aluminum-doped tetragonal Hf0.5Zr0.5O2 (space group P42/nmc) with Al on 6.25% of its cation sites and compensating vacancies on 1.56% of its O sites, clamped to the polar phase's (111) plane at -2% biaxial strain, in its own lowest orientation, one quasi-random Hf15Zr15Al2O63 cell
functional: DFT (PBEsol)
remark: not checked against measurements; the tetragonal cell is distorted, and is tetragonal only on average
shortest cell edge in the pseudocubic setting: 5.069 Å
second-longest pseudocubic lattice parameter: 5.085 Å
longest cell edge in the pseudocubic setting: 5.206 Å

strontium-doped tetragonal Hf0.5Zr0.5O2 (space group P42/nmc) with Sr on 6.25% of its cation sites and compensating vacancies on 3.12% of its O sites, clamped to the polar phase's (111) plane at 0% biaxial strain, in its own lowest orientation, one quasi-random Hf15Zr15Sr2O62 cell
functional: DFT (r2SCAN)
remark: not checked against measurements; the tetragonal cell is distorted, and is tetragonal only on average
shortest cell edge in the pseudocubic setting: 5.138 Å
second-longest pseudocubic lattice parameter: 5.154 Å
longest cell edge in the pseudocubic setting: 5.171 Å